We ran DFT (LDA) on Al₂SeSCl₂ in Pm, no. 6 and found that its alloy formation enthalpy from the P3m1 parent compounds AlSCl and AlSeCl is 2.628 meV/atom.

We ran B3LYP on Al₄Se₃SCl₄ in P3m1, no. 156 (remark: doubtful: it includes the strain energy of another functional's geometry) and found that its alloy formation enthalpy from the P3m1 parent compounds AlSCl and AlSeCl is 2.067 meV/atom.